Computed values

monoclinic HfO2 (P21/c), W on Hf's site, net spin 2 μB at charge 0 and 3 μB at charge -1 | DD-r2SCAN + one-dimensional multiphonon theory with HSE06 coupling (remark: other routes probably dominate; such values missed their lab check badly, and real capture can be far faster) | direct MPE electron capture cross section at 300 K (initial charge 0) 8.2e-17 cm²
4H-silicon carbide (P6_3mc, no. 186), substitutional Cu on the Si site (Cu_Si), at a hexagonal (h) Si lattice site, total spin moment 2 μB in the +1 charge state and 3 μB in the 0 charge state | HSE06 + one-dimensional multiphonon theory (remark: the spin is unsure; such values missed their lab check badly, and real capture can be far faster) | hole capture cross section by direct multiphonon emission at 300 K for the defect in charge state 0 1.1e-14 cm² | hole capture cross section by direct multiphonon emission at 150 K for the defect in charge state 0 1.7e-14 cm² | hole capture cross section by direct multiphonon emission at 450 K for the defect in charge state 0 8.1e-15 cm² | nonradiative hole capture coefficient at 300 K, direct multiphonon emission, for a centre initially in charge state 0 1e-07 cm³/s | local Arrhenius activation energy of the cross-section for capturing a hole at charge 0, near 300 K -0.02 eV
diamond cubic silicon (Fd-3m, no. 227), Sb-N pair (Sb_Si–N_i), net magnetization 0 μB (q = +2), 1 μB (q = +1) | HSE06 + one-dimensional multiphonon theory (remark: such values missed their lab check badly, and real capture can be far faster) | hole capture cross section by direct multiphonon emission at 300 K for the defect in charge state +1 2.2e-16 cm² | hole capture cross section by direct multiphonon emission at 150 K for the defect in charge state +1 1.2e-16 cm² | hole capture cross section by direct multiphonon emission at 450 K for the defect in charge state +1 2.6e-16 cm² | nonradiative hole capture coefficient at 300 K, direct multiphonon emission, for a centre initially in charge state +1 3.5e-09 cm³/s | local Arrhenius activation energy of the cross-section for capturing a hole at charge +1, near 300 K 0.01 eV
wurtzite gallium nitride (P6_3mc, no. 186), Sn-vacancy pair (Sn_Ga–V_Ga), net magnetization 1 μB (q = -1), 0 μB (q = -2) | r2SCAN + one-dimensional multiphonon theory with HSE06 coupling (remark: from an extrapolated curve; other routes probably dominate; such values missed their lab check badly, and real capture can be far faster) | hole capture cross section by direct multiphonon emission at 300 K for the defect in charge state -2 5.3e-19 cm²
zinc-blende SiGe (F-43m), Tc on Si's site, an ordered alloy, net spin 1 μB at charge 0 and 0 μB at charge -1 | r2SCAN + one-dimensional multiphonon theory with HSE06 coupling (remark: from an extrapolated curve; other routes probably dominate; such values missed their lab check badly, and real capture can be far faster) | hole capture cross section by direct multiphonon emission at 300 K for the defect in charge state -1 2.3e-21 cm²
IGZO (P2/m, no. 10), oxygen–zinc divacancy (V_O–V_Zn), no cation disorder, O site with first shell of 2 Ga + 2 Zn at mean distance 1.99 Å, net spin moment 1 μB in charge state +1 and 0 μB in charge state 0 | r2SCAN + one-dimensional multiphonon theory with HSE06 coupling (remark: one charge is never the lowest (negative U); from an extrapolated curve; near or past the s-wave limit, so it only shows fast capture; such values missed their lab check badly, and real capture can be far faster) | hole capture cross section by direct multiphonon emission at 300 K for the defect in charge state 0 1.8e-16 cm²
bixbyite In2O3 (Ia-3), interstitial O, net spin 1 μB at charge +1 and 0 μB at charge 0 | HSE06 + one-dimensional multiphonon theory (remark: the host also self-traps holes; from an extrapolated curve; near or past the s-wave limit, so it only shows fast capture; such values missed their lab check badly, and real capture can be far faster) | hole capture cross section by direct multiphonon emission at 300 K for the defect in charge state 0 6.1e-15 cm² | hole capture cross section by direct multiphonon emission at 150 K for the defect in charge state 0 9.6e-15 cm² | hole capture cross section by direct multiphonon emission at 450 K for the defect in charge state 0 4.5e-15 cm² | nonradiative hole capture coefficient at 300 K, direct multiphonon emission, for a centre initially in charge state 0 3.2e-08 cm³/s | local Arrhenius activation energy of the cross-section for capturing a hole at charge 0, near 300 K -0.02 eV
monoclinic gallium oxide, substitutional Te on the O site (Te_O), O site in a shell of 3 Ga, mean radius 1.91 Å, charge states +6 and +5 with net moments of 0 μB and 1 μB respectively, the +6 state being metastable | HISS + one-dimensional multiphonon theory with HSE06 coupling (remark: it has rearranged away from the named sites; the same atoms are lower as another defect; one charge is never the lowest (negative U); an unsure charge correction; from an extrapolated curve; other routes probably dominate; such values missed their lab check badly, and real capture can be far faster) | direct MPE electron capture cross section at 300 K (initial charge +6) 4.1e-17 cm²
c-boron nitride, substitutional O on the N site (O_N), net magnetization 1 μB (q = 0), 0 μB (q = -1) | DD-r2SCAN + one-dimensional multiphonon theory with HSE06 coupling (remark: one charge is never the lowest (negative U); such values missed their lab check badly, and real capture can be far faster) | direct MPE electron capture cross section at 300 K (initial charge 0) 1.1e-14 cm²
beta-Si3N4 (P63/m), Pt on Si's site, net spin 1 μB at charge +1 and 0 μB at charge 0 | DD-r2SCAN + one-dimensional multiphonon theory with HSE06 coupling (remark: a lower electronic state was found; depends on where the coupling is taken; such values missed their lab check badly, and real capture can be far faster) | hole capture cross section by direct multiphonon emission at 300 K for the defect in charge state 0 3.8e-17 cm²
quartz (silica) (P3_221, no. 154), substitutional Ge on the Si site (Ge_Si), net magnetization 0 μB (q = 0), 1 μB (q = -1) | r2SCAN + one-dimensional multiphonon theory with HSE06 coupling (remark: the same atoms are lower as another defect; one vibration describes it poorly; from an extrapolated curve; such values missed their lab check badly, and real capture can be far faster) | direct MPE electron capture cross section at 300 K (initial charge 0) 2.6e-21 cm²
cubic gallium arsenide, As on the Ga site (As_Ga), net magnetization 1 μB (q = +1), 0 μB (q = 0) | HISS + one-dimensional multiphonon theory with HSE06 coupling (remark: this level is far from its measurements; other routes probably dominate; such values missed their lab check badly, and real capture can be far faster) | direct MPE electron capture cross section at 300 K (initial charge +1) 7e-20 cm²
sapphire (alumina), substitutional Sb on the Al site (Sb_Al), net magnetization 0 μB (q = 0), 1 μB (q = -1) | r2SCAN + one-dimensional multiphonon theory with HSE06 coupling (remark: from an extrapolated curve; such values missed their lab check badly, and real capture can be far faster) | direct MPE electron capture cross section at 300 K (initial charge 0) 1.4e-16 cm²
monoclinic zirconia, substitutional Ca on the Zr site (Ca_Zr), net magnetization 1 μB (q = -1), 0 μB (q = -2) | r2SCAN + one-dimensional multiphonon theory with HSE06 coupling (remark: one charge is never the lowest (negative U); the host also self-traps holes; from an extrapolated curve; near or past the s-wave limit, so it only shows fast capture; such values missed their lab check badly, and real capture can be far faster) | hole capture cross section by direct multiphonon emission at 300 K for the defect in charge state -2 1.5e-13 cm²
zinc-blende indium phosphide (F-43m, no. 216), substitutional Ga on the P site (Ga_P), spin magnetic moments of 0 and 1 μB in charge states +4 and +3, respectively, metastable in charge state +3 | DD-r2SCAN + one-dimensional multiphonon theory with HSE06 coupling (remark: it has rearranged away from the named sites; one charge is never the lowest (negative U); such values missed their lab check badly, and real capture can be far faster) | hole capture cross section by direct multiphonon emission at 300 K for the defect in charge state +3 2.1e-18 cm²
hexagonal lanthanum oxide (P-3m1, no. 164), substitutional Mn on the La site (Mn_La), net magnetization 2 μB (q = +2), 3 μB (q = +1) | HSE06 + one-dimensional multiphonon theory (remark: one charge is never the lowest (negative U); the carrier changes its orbital on the way; the host also self-traps holes; from an extrapolated curve; such values missed their lab check badly, and real capture can be far faster) | hole capture cross section by direct multiphonon emission at 300 K for the defect in charge state +1 4.3e-17 cm² | hole capture cross section by direct multiphonon emission at 150 K for the defect in charge state +1 1.6e-17 cm² | hole capture cross section by direct multiphonon emission at 450 K for the defect in charge state +1 6e-17 cm² | nonradiative hole capture coefficient at 300 K, direct multiphonon emission, for a centre initially in charge state +1 3.3e-10 cm³/s | local Arrhenius activation energy of the cross-section for capturing a hole at charge +1, near 300 K 0.03 eV
CuAu-I ordered In0.5Ga0.5As, substitutional Nb on the Ga site (Nb_Ga), net magnetization 1 μB (q = +1), 2 μB (q = 0) | r2SCAN + one-dimensional multiphonon theory with HSE06 coupling (remark: other routes probably dominate; such values missed their lab check badly, and real capture can be far faster) | direct MPE electron capture cross section at 300 K (initial charge +1) 1.8e-22 cm²
wurtzite AlN (P63mc), Be on Al's site next to a vacancy of Al, net spin 1 μB at charge -1 and 0 μB at charge -2 | HSE06 + one-dimensional multiphonon theory (remark: the spin is unsure; may be a broken-symmetry spin state; the pair isn't bound at some charges; from an extrapolated curve; other routes probably dominate; such values missed their lab check badly, and real capture can be far faster) | hole capture cross section by direct multiphonon emission at 300 K for the defect in charge state -2 8.4e-21 cm² | hole capture cross section by direct multiphonon emission at 150 K for the defect in charge state -2 1.1e-20 cm² | hole capture cross section by direct multiphonon emission at 450 K for the defect in charge state -2 1.3e-20 cm² | nonradiative hole capture coefficient at 300 K, direct multiphonon emission, for a centre initially in charge state -2 7.8e-14 cm³/s | local Arrhenius activation energy of the cross-section for capturing a hole at charge -2, near 300 K 0.01 eV